First-principles data

TiN [Fm$\bar{3}$m], close-packed step with a square microfacet (A-step) on the N termination of the (111) surface, unreconstructed, one layer high, from the vicinal (112) surface with terraces 6.9 Å wide, lowest-energy edge termination in PBEsol at midway chemical potentials, whose least coordinated atom is N with 3 neighbours, with 0.33 fewer N atoms per period than the crystal and its terraces would have, for the N atom with 5 neighbours within 2.53 Å by GGA-PBEsol -> outward displacement from the bulk site (normal to the vicinal surface) -0.09 Å, mean change in its bond lengths from the bulk -0.5 %
RuAl [Pm-3m], step along [010] on the Al-ended (100) surface, unreconstructed, one layer high, from the vicinal (501) surface with terraces 14.9 Å wide, lowest-energy edge termination in PBEsol at midway chemical potentials, whose least coordinated atom is Al with 6 neighbours, with 0.5 more Al atoms per period than the crystal and its terraces would have, mean over the Ru atoms with 13 neighbours within 3.09 Å by GGA-PBEsol -> outward displacement from the bulk site (normal to the vicinal surface) 0.05 Å, mean change in its bond lengths from the bulk -0.7 %, centre of its occupied d states (relative to the Fermi level) -2.37 eV
Mo [Im$\bar{3}$m], kink in the [1$\bar{1}$1]-oriented step on the (110) surface, unreconstructed, from the vicinal (13 11 -4) surface with kinks 9.0 Å apart and terraces 9.2 Å wide, mean over the Mo atoms with 10 neighbours within 3.25 Å by GGA-PBEsol -> outward displacement from the bulk site (normal to the vicinal surface) -0.10 Å, mean change in its bond lengths from the bulk -1.5 %, centre of its occupied d states (relative to the Fermi level) -2.35 eV
Cu [Fm-3m], step along [010] on the (100) surface, unreconstructed, one layer high, from the vicinal (301) surface with terraces 5.3 Å wide, for the Cu atom with 9 neighbours within 3.03 Å by GGA-PBEsol -> outward displacement from the bulk site (normal to the vicinal surface) 0.03 Å, mean change in its bond lengths from the bulk -0.4 %, centre of its occupied d states (relative to the Fermi level) -2.54 eV
WSi$_{2}$, ledge along [1$\bar{1}$1] on the (110)-oriented surface, C11b structure, unreconstructed, one layer high, from the vicinal (3 2 -1) surface with terraces 9.8 Å wide, third lowest-energy edge termination in PBEsol at midway chemical potentials, whose least coordinated atom is W with 5 neighbours, with 1 fewer Si atom per period than the crystal and its terraces would have, mean over the Si atoms with 8 neighbours within 3.13 Å by GGA-PBEsol -> outward displacement from the bulk site (normal to the vicinal surface) 0.03 Å, mean change in its bond lengths from the bulk 0.5 %
MoSi$_{2}$, ledge along [1$\bar{1}$0] on the (110)-oriented surface, C11b structure, unreconstructed, one layer high, from the vicinal (1 1 -1) surface with terraces 7.8 Å wide, lowest-energy edge termination in PBEsol at midway chemical potentials, whose least coordinated atom is Si with 5 neighbours, with 1 more Si atom per period than the crystal and its terraces would have, for the Si atom with 5 neighbours within 3.13 Å by GGA-PBEsol -> outward displacement from the bulk site (normal to the vicinal surface) -0.21 Å, mean change in its bond lengths from the bulk -1.8 %
AlNi [Pm$\bar{3}$m], surface step running in the [010] direction on the (100) facet with aluminum termination, unreconstructed, one layer high, from the vicinal (501) surface with terraces 14.3 Å wide, second lowest-energy edge termination in PBEsol at midway chemical potentials, whose least coordinated atom is Al with 6 neighbours, with 0.5 more Al atoms per period than the crystal and its terraces would have, mean over the Ni atoms with 13 neighbours within 2.98 Å by GGA-PBEsol -> outward displacement from the bulk site (normal to the vicinal surface) 0.08 Å, mean change in its bond lengths from the bulk 0.7 %, centre of its occupied d states (relative to the Fermi level) -2.37 eV
CoSi$_{2}$, B step edge (close-packed, triangular microfacet) on the (111) face, fluorite structure, unreconstructed, terrace ending in a whole Si-Co-Si layer, one layer high, from the vicinal (221) surface with terraces 10.8 Å wide, lowest-energy edge termination in PBEsol at midway chemical potentials, whose least coordinated atom is Co with 6 neighbours, stoichiometric, for the Co atom with 6 neighbours within 2.76 Å by GGA-PBEsol -> outward displacement from the bulk site (normal to the vicinal surface) -0.01 Å, mean change in its bond lengths from the bulk -0.3 %, centre of its occupied d states (relative to the Fermi level) -1.94 eV